When a (110)-oriented surface of cubic PtCuAl in F4̄3m (10.2 Å film) is calculated with r2SCAN+SOC, the workfunction is 4.5 eV.

When a (100)-oriented surface of monoclinic Sc₂Au₂Zn₃ in C2/m (4.4 Å film) is calculated with DFT (PBEsol), the workfunction is 3.7 eV.

When the (100) surface of RbKMgH4 in I4mm (10.1 Å film) is calculated with r2SCAN meta-GGA, the specific surface energy is 0.4 J/m2.

When a (010)-oriented surface of β-YF3-type GdF₃ (7.0 Å film) is calculated with DFT (PBEsol), the specific surface energy is 0.5 J/m2.

When a neutral niobium vacancy (V_{Nb}) in monoclinic PdNb₂S₆ in C2/m (27-atom cell, from the pure elements) is calculated with r2SCAN+rVV10, the E_f is 6.9 eV.

When the (100) surface of YZrAs in P4/nmm (8.1 Å film) is calculated with MS0, the electronic density of states near the Fermi level (within about 0.2 eV) is 1.103 states/eV per atom.

When an arsenic dopant on a phosphorus site (As_{P}) (6-fold site) in orthorhombic LaCo₅P₃ in Cmcm (1 in 12) is calculated with DFT (PBEsol), the substitutional energy is 0.9 eV.

We ran optPBE-vdW on As substituting for Sn in Pd9CuSn2 in P4/mmm (1 in 4) and found that its electronic density of states near the Fermi level (within about 0.4 eV) is 0.850 states/eV per atom.